{"compound": "PuCuAl", "space_group": "Imma", "method": "DFT (r2SCAN)", "largest atomic magnetic moment [μB]": 5.05, "magnetisation μ0M [T]": 0.00, "modulus of the electron spin polarization P(EF) [%]": 0.00, "energy of the lowest non-ferromagnetic order relative to the ferromagnetic state [meV per magnetic atom]": -31}
{"compound": "Li4EuIn", "space_group": "I4/mmm", "method": "DFT (r2SCAN)", "largest atomic magnetic moment [μB]": 7.02, "magnetisation μ0M [T]": 0.59, "modulus of the electron spin polarization P(EF) [%]": 29, "energy of the lowest non-ferromagnetic order relative to the ferromagnetic state [meV per magnetic atom]": 9}
{"compound": "Mn13Ge2", "space_group": "P-3m1", "method": "DFT (r2SCAN)", "largest atomic magnetic moment [μB]": 3.77, "magnetisation μ0M [T]": 0.00, "modulus of the electron spin polarization P(EF) [%]": 0.00}
{"compound": "FeTiTaO6", "space_group": "P4_2nm", "method": "DFT (r2SCAN)", "largest atomic magnetic moment [μB]": 3.92, "magnetisation μ0M [T]": 0.00, "energy of the lowest non-ferromagnetic order relative to the ferromagnetic state [meV per magnetic atom]": -11}
{"compound": "CoCr2Se4", "space_group": "C2/m", "method": "r2SCAN+rVV10", "largest atomic magnetic moment [μB]": 2.79, "magnetisation μ0M [T]": 0.00, "energy of the lowest non-ferromagnetic order relative to the ferromagnetic state [meV per magnetic atom]": -35}
{"compound": "Li3TiV2O6", "space_group": "C2/m", "method": "DFT (r2SCAN)", "largest atomic magnetic moment [μB]": 1.60, "magnetisation μ0M [T]": 0.00, "modulus of the electron spin polarization P(EF) [%]": 0.00, "energy of the lowest non-ferromagnetic order relative to the ferromagnetic state [meV per magnetic atom]": -90}
{"compound": "Fe2Ir", "space_group": "Cmcm", "method": "DFT (r2SCAN)", "largest atomic magnetic moment [μB]": 3.21, "magnetisation μ0M [T]": 2.09, "modulus of the electron spin polarization P(EF) [%]": 31, "energy of the lowest non-ferromagnetic order relative to the ferromagnetic state [meV per magnetic atom]": 76}
{"compound": "In24IrSi23O72", "space_group": "C2", "method": "DFT (r2SCAN)", "remark": "the magnetic order is undecided", "largest atomic magnetic moment [μB]": 0.45, "magnetisation μ0M [T]": 0.01}